Computed values

* (1 1 0)-oriented Al₅Ni₃PtRu surface (space group P4mm), 8.4-Å-thick slab: r²SCAN average distance from each atom to its closest neighbor 2.466 Å, film thickness (nucleus to nucleus) 6.508 Å, minimum distance between any two atoms 2.369 Å
* (11-20)-oriented HgSe₂Te₃Zn₄ surface (space group R3m), 4.2-Å-thick slab: HISS (remark: doubtful: it includes the strain energy of another functional's geometry) E_surf 0.19 J m⁻²
* (1 0 0)-oriented ClMoO₅PRb surface (space group P4/nmm), 6.5-Å-thick slab: SOGGA highest spin moment of any atom 0.830 Bohr magnetons
* Ba₂Bi (space group I4/mmm), neutral vacant bismuth site, Bi-rich case, periodic cell with 30 atoms: PET-OMat-S (machine-learned potential) formation energy E_f 2.97 eV
* CoIn₅Yb (space group P4/mmm), neutral indium-on-ytterbium antisite defect, 28-atom supercell: r²SCAN (remark: doubtful: the average over energy may be far from the value at the Fermi level itself, and can even change the other way) density of states within about 0.4 eV of the Fermi energy 1.066 states/eV per atom
* Cu₃Pt₄ (space group R3), gold dopant on a platinum site (site 1 of 2), site fraction 1/16: r²SCAN density of states within about 0.4 eV of the Fermi energy 0.738 states/eV per atom
* ordered TaAs₀.₄P₀.₆ (space group P-6m2), silicon dopant on an arsenic site, site fraction 1/6: HSE (remark: doubtful) density of states within about 0.4 eV of the Fermi energy 0.189 states/eV per atom
* Ta5Si3 (space group Fmmm), Cd substituting for Ta (4-fold site), 1 in 20: HSE density of states within about 0.4 eV of the Fermi energy 0.300 states/eV per atom